Calculated properties

Formula, Space group, Case, Theory, Net magnetic moment [μB per atom]
HfNb2VO8, Cmmm, uniaxial strain ε = +0.8% along [001], optB86b-vdW, 0.2